Simulation summary

SiNb2N3 (P-3m1)
functional: MACE-MPA-0 (machine-learned potential)
compression modulus: 290 GPa

ordered In0.5Sc0.5N (Pna2_1), +2.4% strain along [100], no Poisson relaxation
functional: DFT-PBEsol
calculated band gap: 1.89 eV

BaTiCO (P3m1)
functional: SevenNet-0 (machine-learned potential)
remark: doubtful: it relaxed to a cell whose proportions differ from the given one's by over 8%
lowest optical-branch frequency at the BZ center (negative for an imaginary mode): 108.1 cm^-1

TiPS3 (R-3), +1% biaxial strain parallel to (0001)
functional: PBE+D3(BJ)
lattice parameter a: 5.921 Å
unit-cell parameter c: 18.08 Å
theoretical density: 3.177 g/cm^3
avg. NN distance r_NN: 2.152 Å
d_min(P–first shell): 2.067 Å
distance from P to its farthest first-shell neighbor: 2.205 Å

TaNbC (P3m1), P3m1 ordering, 33% unlike pairs
functional: DFT-r2SCAN
electronic density of states near the Fermi level (within about 0.4 eV): 0.305 states/eV per atom

Ga6P5As (P3m1), +2% biaxial strain in the (0001) plane
functional: DFT (LDA)
calculated band gap: 0.52 eV

WGeO4 (F-43m), 1.5 GPa
functional: DFT-PBE
volume: 31.3 Å³/atom

Nowotny–Juza LiZnP, +1% biaxial strain parallel to (001)
functional: HSE06@PBE
calculated smallest direct gap: 2.264 eV